Calculated properties

DFT (PBEsol) run on YSc4GaN6 (P4mm), -2% [001] uniaxial strain finished: volume = 11.5 Å³/atom